Task: estimate the HSE06@PBE result for alpha-PbF2.
Answer: computed smallest direct gap 5.784 eV
As measured, PbF2 (CaF2 type, Fm-3m) has a band gap of 5.0 eV (approximate).

Q: What does WC give for orthorhombic In2VPO8 (No. 38) (biaxial ε_∥ = +3.6%, (001) plane)?
A: The computed smallest direct gap is 2.618 eV.

Task: estimate the PBEsol+D3(BJ) result for orthorhombic Sb2Se3 ((100)-plane biaxial strain: -2.25%, cell clamped out of plane).
Answer: computed smallest direct gap 0.802 eV
Experimentally, unstrained Sb2Se3 (orthorhombic, Pnma) has a smallest direct gap of 1.17 eV (298 K).

Task: estimate the AM05 result for Ga5AlN6 (R3).
Answer: computed smallest direct gap 2.357 eV